Calculated properties

Task: estimate the r2SCAN+rVV10 result for initially bare tetragonal SrTiO3(001), TiO2-ended, after replacing 5.0 O per nm² by 2 Br each (1.21 nm² cell) (remark: a rebuilt layer, which a real surface needn't reach; from a provisional projection).
Answer: Br–Ti ICOHP averaged over added Br coordinated to 2 Sr and 1 Ti -2.45 eV, mean Br-Ti bond order ICOBI for added Br bonded to 2 Sr and 1 Ti 0.48, mean ICOHP(Br–Sr) for added Br with 2 Sr and 1 Ti neighbours -0.92 eV and mean Br-Sr bond order ICOBI for added Br bonded to 2 Sr and 1 Ti 0.12